Crystal & Space group & Case & Method & Remark & Result \\
\hline
NbPt2 & Immm & (010) surface, 9.9 Å film & DFT (PBE) & - & near-Fermi-level density of states (DOS, window half-width ≈ 0.2 eV) 0.861 states/eV per atom \\
PtNiCuAl3 & P4mm & (110) surface, 4.2 Å film & DFT (r2SCAN) & - & near-Fermi-level density of states (DOS, window half-width ≈ 0.2 eV) 0.497 states/eV per atom \\
rhombohedral SnHgSeTe & #160 & 2D form, thickness of 2 layers & PBE+D3(BJ) & - & near-Fermi-level density of states (DOS, window half-width ≈ 0.2 eV) 0.164 states/eV per atom \\
orthorhombic NiAuSn8(0 1 0) & #21 & slab thickness = 5.7 Å & DFT (LDA) & doubtful: the k-mesh, or the interpolation on it, may be too coarse & near-Fermi-level density of states (DOS, window half-width ≈ 0.2 eV) 0.196 states/eV per atom \\
orthorhombic Ti3CoPd2Ge3(0 1 0) & #38 & slab thickness = 5.7 Å & DFT (PBE) & - & near-Fermi-level density of states (DOS, window half-width ≈ 0.2 eV) 0.962 states/eV per atom \\
NbSSe & Pm & sheet, 2 layers & DFT (LDA) & - & near-Fermi-level density of states (DOS, window half-width ≈ 0.2 eV) 0.779 states/eV per atom \\
tetragonal SrPd2P2 & #139 & - & DFT (LDA) & - & near-Fermi-level density of states (DOS, window half-width ≈ 0.2 eV) 0.380 states/eV per atom \\
hexagonal HfZr(11-20) & #187 & slab thickness = 9.5 Å & DFT (PBE) & doubtful & near-Fermi-level density of states (DOS, window half-width ≈ 0.2 eV) 0.879 states/eV per atom \\
Zr & - & film with its surfaces parallel to the (10-11) planes, thickness t ≈ 10 Å & DFT (r2SCAN) & - & near-Fermi-level density of states (DOS, window half-width ≈ 0.2 eV) 1.424 states/eV per atom \\
LaNi2Ge2 & I4/mmm & - & DFT (PBE) & - & near-Fermi-level density of states (DOS, window half-width ≈ 0.2 eV) 0.778 states/eV per atom \\
tetragonal ScCu2PS2 & #139 & - & DFT (PBEsol) & - & near-Fermi-level density of states (DOS, window half-width ≈ 0.2 eV) 0.741 states/eV per atom \\
orthorhombic WMoGeSi3(0 1 0) & #38 & slab thickness = 6.9 Å & DFT (PBEsol) & - & near-Fermi-level density of states (DOS, window half-width ≈ 0.2 eV) 0.669 states/eV per atom \\
ScCuSi & P-62m & (10-10) surface, 16.4 Å film & DFT (PBEsol) & - & near-Fermi-level density of states (DOS, window half-width ≈ 0.2 eV) 0.300 states/eV per atom \\
cubic Li2AuGa(1 1 0) & #216 & slab thickness = 6.5 Å & DFT (LDA) & - & near-Fermi-level density of states (DOS, window half-width ≈ 0.2 eV) 0.417 states/eV per atom \\
tetragonal RuCuAl4 & #97 & - & DFT (PBEsol) & - & near-Fermi-level density of states (DOS, window half-width ≈ 0.2 eV) 0.496 states/eV per atom \\
PdNi & - & film with its surfaces parallel to the (100) planes, ~13 Å thick ({111} of the parent cubic lattice), outermost Pd replaced by Cu & DFT (PBEsol) & - & near-Fermi-level density of states (DOS, window half-width ≈ 0.2 eV) 1.446 states/eV per atom; degree of spin polarisation around E_F -73.41 %; maximum local spin moment 0.778 Bohr magnetons \\
rhombohedral Fe2Ni2AsP(11-20) & #166 & slab thickness = 7.4 Å & PW91 & - & near-Fermi-level density of states (DOS, window half-width ≈ 0.2 eV) 0.572 states/eV per atom; degree of spin polarisation around E_F -37.91 %; maximum local spin moment 2.502 Bohr magnetons \\
WReSe4 & Cm & sheet, 2 layers & optB88-vdW & - & near-Fermi-level density of states (DOS, window half-width ≈ 0.2 eV) 0.393 states/eV per atom \\
trigonal VCrMo2N4 & #164 & - & revPBE & doubtful & near-Fermi-level density of states (DOS, window half-width ≈ 0.2 eV) 0.594 states/eV per atom \\
Al & - & film with its surfaces parallel to the (0001) planes, about 12 Å thick, with nickel in place of the outermost aluminum & DFT (PBEsol) & - & near-Fermi-level density of states (DOS, window half-width ≈ 0.2 eV) 0.612 states/eV per atom \\
orthorhombic PdAuSn8(0 1 0) & #21 & slab thickness = 5.8 Å & DFT (PBE) & doubtful & near-Fermi-level density of states (DOS, window half-width ≈ 0.2 eV) 0.196 states/eV per atom \\
cubic Cr3Te(1 1 0) & #225 & slab thickness = 6.3 Å & DFT (LDA) & doubtful & near-Fermi-level density of states (DOS, window half-width ≈ 0.2 eV) 1.018 states/eV per atom; degree of spin polarisation around E_F -29.48 %; maximum local spin moment 1.910 Bohr magnetons \\
orthorhombic Fe3Ni & #65 & - & WC & - & near-Fermi-level density of states (DOS, window half-width ≈ 0.2 eV) 1.146 states/eV per atom; average Fermi velocity 2.823 10⁵ m/s; degree of spin polarisation around E_F -3.84 %; maximum local spin moment 2.387 Bohr magnetons \\
Ti & - & film with its surfaces parallel to the (0001) planes, about 9 Å thick, with niobium in place of the outermost titanium & DFT (PBE) & - & near-Fermi-level density of states (DOS, window half-width ≈ 0.2 eV) 1.766 states/eV per atom \\